{"formula": "RhAl (rhodium aluminide)", "sg": "Pm-3m, cubic", "case": "in shear on (110) along [001], other stresses relaxed", "xc": "PBEsol", "remark": "not checked against measurements; in r2SCAN an instability sets in before the peak", "engineering shear strain at the peak stress [%]": 28}
{"formula": "amorphous In-Ga-Zn oxide (In:Ga:Zn = 2:1:3)", "case": "O atom (bonded to 3 In and 1 Zn; 2.68 Å from the defect) at interstitial H (charge -1; as H on metal; nearest metals In at 1.8 Å, Ga at 1.9 Å, Zn at 2.5 Å, Zn at 3.2 Å and In at 3.3 Å)", "xc": "r²SCAN", "remark": "not checked against measurements; a learned potential made the glass; usually not the lowest form at this charge; includes a lasting rearrangement of the glass; without the cell's charged background, about 0.2 eV higher per unit of positive charge; with the core hole its sign may differ", "initial-state O 1s binding-energy shift (relative to its element's mean in the defect-free film) [eV]": 0.21, "initial-state O 1s binding-energy shift (relative to the same atom without the defect) [eV]": -0.15}
{"formula": "substitutional Ni on a Ti site at the C54 TiSi2(001)/bilayer graphene coincidence interface", "case": "one solute atom per 0.59 nm², matched at 1:4 surface cells, rotated by 0.1°, graphene strained by -2.8% and -3.4%, with a the shortest axis and c the longest", "xc": "rev-vdW-DF2", "remark": "not checked against measurements; an idealized interface, with no sites tried inside the graphene", "segregation energy from a substitutional site in bulk TiSi2 (negative if bound) (most stable site) [eV]": -1.33}
{"formula": "the reaction 5 Ti(N(CH3)2)4(g) + 6 Si2Cl6(g) → Ti5Si3(s) + 9 SiCl4(g) + 20 CH3NCH2(g) + 10 H2(g)", "xc": "optB88-vdW//rev-vdW-DF2", "remark": "this method missed its lab check, putting depositions too far uphill", "electronic reaction energy [eV]": 27.55, "reaction free energy with each gas at 1 bar (200 °C) [eV]": 5.67, "reaction free energy with each gas at 1 bar (300 °C) [eV]": 1.86, "reaction free energy with each gas at 1 bar (400 °C) [eV]": -1.96}
{"formula": "conversion of adsorbed CH3CH2OH to adsorbed CH3CHOH plus adsorbed hydrogen on Ir(111) covered beforehand by 1.9 hfac per nm²", "case": "1.61 nm² cell, hfac: hexafluoroacetylacetonate", "xc": "r²SCAN+rVV10//rev-vdW-DF2", "remark": "the same calculation in rev-vdW-DF2 missed its lab check on clean surfaces' barriers; the barrier may be too high, as the path starts above the reactants' lowest state; the clean surface's cell may differ in width", "energy of the transition state less that on the clean surface, both relative to the gas [eV]": -0.06}
{"formula": "gaseous TiF3Cl", "case": "name: chlorotrifluorotitanium", "xc": "binary-encounter-Bethe (BEB) theory on G0W0 levels//ωB97X-D3(BJ)", "remark": "not checked against measurements", "peak total electron-impact ionization cross section [Å²]": 9.59, "electron energy at the peak of the ionization cross section [eV]": 98}
{"formula": "HfZrO4 (HZO)", "sg": "Pc, monoclinic", "case": "O-site N neighboring Hf-site Sr (NO–SrHf), polar orthorhombic phase, Hf and Zr in alternate (001) planes, charge +1, on the O site with 2 Hf at 2.04 to 2.13 Å and 1 Zr at 2.17 Å, atom: O with 1 N at 1.46 Å, 1 Hf at 2.10 Å, 1 Zr at 2.31 Å and 1 Sr at 2.49 Å, 1.5 Å from the defect", "xc": "PBEsol ΔSCF on r²SCAN geometries", "remark": "such values missed their lab check", "core-level O 1s binding-energy shift (relative to the same site in the perfect crystal) [eV]": 2.34, "core-level O 1s binding-energy shift (relative to the mean over O's sites in the perfect crystal) [eV]": 2.12}
{"formula": "aqueous process that converts HCl + Al(OH)2(NHAlF2(H2O))(H2O) to Al(OH)2(NH2)(H2O) + AlF2Cl(H2O)", "case": "undissociated molecules at 1 mol/L in pure water, no explicit solvent", "xc": "ωB97M-V/C-PCM//B3LYP-D4", "remark": "checked against only a few measurements", "Gibbs energy of reaction at 25 °C [kJ/mol]": -48.9}
{"formula": "Ti atom dissolved interstitially in amorphous HfSiO4", "case": "charge +4, Fermi level at mid-gap, mean over cells' lowest sites", "xc": "r²SCAN", "remark": "not checked against measurements; a learned potential made the glass", "solution energy (against bulk Ti) [eV]": -1.32, "solution energy (against a free Ti atom) [eV]": -5.97}
{"formula": "amorphous In-Zn oxide (In:Zn = 5:1)", "case": "O atom (bonded to 3 In and 1 Zn; to 4 In and 1 Zn without the defect; 3.60 Å from the defect) at an O vacancy (charge 0; the missing O was bonded to 2 In and 1 Zn; nearest metals In at 1.2 Å, In at 2.1 Å, Zn at 2.2 Å, Zn at 3.1 Å and In at 3.4 Å)", "xc": "r²SCAN", "remark": "such values missed their lab check; a learned potential made the glass", "quadrupole coupling C_Q of ¹⁷O [MHz]": -2.57, "field-gradient asymmetry η": 0.67}
{"formula": "rutile stannic oxide", "sg": "P42/mnm, tetragonal", "case": "Sn-site Pt (PtSn), charge +1, spin 1/2, about D2h symmetry, nucleus: Sn with 6 O at 2.06 to 2.07 Å, 4.77 Å from the atom with the most spin, mean of 4 alike", "xc": "r²SCAN on HSE06 geometries", "net spin on the atom (in its Voronoi cell) [electrons]": 0.000}
{"formula": "4-atom Zn cluster on the clean buckled-dimer Ge(100)-p(2×2) surface", "case": "unreacted with the surface", "xc": "PBEsol", "remark": "the same calculation in r2SCAN+rVV10 missed its lab check; may include a change of the surface itself", "energy of the heaped or upright form less the flat-lying form [eV]": 0.58}
{"formula": "TiN(111) with a complete NH monolayer at the would-be N positions", "case": "C atom (in C2H6Ga; bonded to 3 H and Ga; one of 2 alike) of the adsorbed product of the step N-H* + GaMe3 → N-GaMe2* + CH4, coverage 1.08 per nm²", "xc": "RPBE ΔSCF on r²SCAN+rVV10 geometries", "remark": "its lab check passed, but had no case like this; an idealized termination; the product may have lower forms; the hole is probably overscreened in this small cell", "core-level C 1s binding energy (from the Fermi level, calibrated to one measured line) [eV]": 284.42}
{"formula": "amorphous In-Ga mixed oxide with a molar In-to-Ga ratio of 2:1", "case": "In atom (bonded to 6 O at 2.13 to 2.29 Å), defect-free, quenched sample 6", "xc": "LAK on r²SCAN geometries", "remark": "such values missed their lab check, which had only other elements; a learned potential made the glass", "quadrupole coupling C_Q of ¹¹⁵In [MHz]": -94}
{"formula": "low-cristobalite SiO2(101) (single-silanol coverage: 4.9 nm⁻²)", "case": "band of the antisymmetric Sn-N stretch of N bonded to two C and Sn (mixed with the skeletal bend at N bonded to two C and Sn; 2 modes per cell) at the reacting site after the step O-SiMe3* + Sn(NMe2)4 → O-Sn(NMe2)3* + SiMe3(NMe2) (earlier: SiMe3(NMe2) binds at O-H and loses NMe2 as HNMe2), 1.6 nm² cell", "xc": "PBEsol", "remark": "not checked against measurements; the product may have lower forms", "infrared intensity (per cell, field normal to the surface) [km/mol]": 6.7}
{"formula": "Hf0.5Zr0.5O2:Sc (Pca2₁, 12.5% cation-site substitution, 3.12% of O sites vacant for charge balance)", "case": "(111) film at 0% biaxial strain, one quasi-random Hf14Zr14Sc4O62 cell, uniform polarization reversal through the tetragonal structure", "xc": "PBEsol", "remark": "the same calculation in r2SCAN+rVV10 missed its lab check; real films switch at far lower fields", "intrinsic coercive field from the path's steepest slope (forward) [MV/cm]": 5.7, "intrinsic coercive field from the path's steepest slope (backward) [MV/cm]": 5.8}
{"formula": "Si2CN4", "sg": "Aea2", "case": "Zn on C's site", "xc": "HSE06", "emission width at 300 K (hole capture at charge -2) [eV]": 0.68}
{"formula": "gaseous ZrMeCl", "case": "name: chloro(methyl)zirconium", "xc": "binary-encounter-Bethe (BEB) theory on G0W0 levels//ωB97X-D3(BJ)", "remark": "not checked against measurements; a ground state's spin is unsure", "total electron-impact ionization cross section at 8 eV [Å²]": 0.308, "total electron-impact ionization cross section at 10 eV [Å²]": 1.01, "total electron-impact ionization cross section at 12 eV [Å²]": 1.94, "total electron-impact ionization cross section at 15 eV [Å²]": 4.03, "total electron-impact ionization cross section at 20 eV [Å²]": 7.10, "total electron-impact ionization cross section at 30 eV [Å²]": 10.6}
{"formula": "the reaction Ti(N(CH3)2)4* → Ti(N(CH3)2)3* + N(CH3)2* on Si-terminated C54-TiSi2(111) precovered with 5.5 I per nm²", "case": "1.82 nm² cell", "xc": "optB88-vdW//rev-vdW-DF2", "remark": "the same calculation in rev-vdW-DF2 missed its lab check on clean surfaces' barriers; the barrier may be too high, as the path starts above the reactants' lowest state; the layer rearranges into a higher form than its reference, and a lower one may exist; any barrier to entering the layer is left out", "energy of the transition state relative to the gas-phase reactant [eV]": -0.65}
{"formula": "amorphous HfO2 surface with OH at an areal density of 6.7 nm⁻²", "case": "surface Hf atom (bonded to 6 O, and to N of the adsorbate; 3.1 Å below the adsorbate-free surface's top heavy atom) beside the adsorbed product of the step O-H* + O-Hf(NMe2)3* → (O)2Hf(NMe2)2* + HNMe2 (earlier: Hf(NMe2)4 binds at O-H and loses NMe2 as HNMe2), coverage 0.84 per nm²", "xc": "r²SCAN on r²SCAN+rVV10 geometries", "remark": "one small patch, and a learned potential made the glass; the product may have lower forms", "Bader charge of Hf (ground state) [e]": 2.64, "Bader charge of Hf (with the core hole, counting its charge) [e]": 2.77}
{"formula": "a-SiBCN (8 at.% H, Si28B24N54C8H10 supercell)", "case": "one Xe atom, at one cell's bottleneck, in a ring of 4 Si, 4 B, 2 C and 6 N atoms, centred 1.2 Å from the nearest atom of the undisturbed glass, closest contact Xe to H 2.65 Å", "xc": "r²SCAN on r²SCAN+rVV10 geometries", "remark": "not checked against measurements; the glass is a bond-switching model; bonds of the glass change", "barrier to permeation (highest point of the easiest path through the glass, relative to the free gas) [eV]": 3.77, "barrier to diffusion (highest point of the easiest path through the glass, relative to the lowest site) [eV]": 3.90}
{"formula": "clean GaP(110)", "case": "reaction InCH3(g) → InCH3* (adsorption of a growth species), 1.25 nm² cell", "xc": "r²SCAN+rVV10", "remark": "its k-points omit Γ, so the gap may be too wide", "highest occupied level of the slab (before adsorption, relative to vacuum) [eV]": -5.79, "lowest unoccupied level of the slab (before adsorption, relative to vacuum) [eV]": -3.92, "highest occupied level of the slab (with the molecule adsorbed, relative to vacuum) [eV]": -5.40, "lowest unoccupied level of the slab (with the molecule adsorbed, relative to vacuum) [eV]": -3.57}
{"formula": "rutile TiO2 supercell (16 formula units) with 3 P and 1 Li substituting for Ti atoms", "case": "lowest arrangement found, stress-free, space group P1, the ideal rutile cell's axes a ≤ b", "xc": "LDA", "remark": "not checked against measurements; the rutile cell can't hold a distortion that may lower it; undoped rutile TiO2 comes out much too soft; includes local shifts around the defects", "mean polar displacement of Ti along a [Å]": 0.007, "mean polar displacement of Ti along b [Å]": 0.046, "mean polar displacement of Ti along c [Å]": 0.046}
{"formula": "one H atom on free-standing monolayer 1H-MoS2 with one S vacancy in the upper face", "case": "at the transition state for passing through", "xc": "rev-vdW-DF2 on r²SCAN+rVV10 geometries", "net spin moment [μB]": 1}